MgZn<sub>3</sub>S<sub>3</sub>Se (space group P3m1) by GGA-PBEsol → E<sub>form</sub> -0.92 eV/atom
TaReS<sub>2</sub>Te<sub>2</sub> (space group P-6m2) by rev-vdW-DF2 (remark: doubtful: it includes the strain energy of another functional's geometry) → E<sub>form</sub> -0.46 eV/atom
Li<sub>2</sub>BiPO<sub>6</sub> (space group R3) by MACE-MPA-0 (machine-learned potential) → E<sub>form</sub> -1.74 eV/atom
Ta<sub>2</sub>MoCo<sub>9</sub> (space group R3m) by revPBE (remark: doubtful: it includes the strain energy of another functional's geometry) → E<sub>form</sub> -0.12 eV/atom
ZrGeH<sub>3</sub> (space group Cmcm) by GGA-PBE → E<sub>form</sub> -0.25 eV/atom
TaTi5C4Si2 (space group P-3m1) by PET-OMat-S (machine-learned potential) → E<sub>form</sub> -0.85 eV/atom
LiLu4AlS8 (space group F-43m) by GGA-PBE (remark: doubtful: it includes the strain energy of another functional's geometry) → E<sub>form</sub> -1.79 eV/atom
KLiNb<sub>2</sub>Se<sub>4</sub> (space group P-3m1) by SevenNet-0 (machine-learned potential) → E<sub>form</sub> -1.04 eV/atom
PbSi<sub>4</sub>C<sub>5</sub> (space group R3m) by optB88-vdW (remark: doubtful: it includes the strain energy of another functional's geometry) → E<sub>form</sub> 0.24 eV/atom
In<sub>2</sub>GaP<sub>2</sub>As (space group Imm2) by MACE-MPA-0 (machine-learned potential) → E<sub>form</sub> -0.29 eV/atom
Ga<sub>2</sub>NSb (space group P3m1) by GGA-PBEsol → E<sub>form</sub> -0.11 eV/atom
Nb<sub>2</sub>Se<sub>5</sub> (space group I4/mmm) by GGA-PBE → E<sub>form</sub> -0.32 eV/atom
CrMnO<sub>4</sub> (space group Cmmm) by r²SCAN (remark: doubtful: it includes the strain energy of another functional's geometry) → E<sub>form</sub> -2.07 eV/atom
ferric vanadate (FeVO<sub>4</sub>) (space group Cmmm) by GGA-PBEsol → E<sub>form</sub> -1.91 eV/atom [observed: FeVO4 (P-1): formation enthalpy -277.72 kcal/mol (298 K)]
Pb<sub>2</sub>SnTiO<sub>6</sub> (space group P4/mmm) by GGA-PBEsol → E<sub>form</sub> -1.92 eV/atom
RbCoHfF7 (space group Cmcm) by PBE+U → E<sub>form</sub> -3.44 eV/atom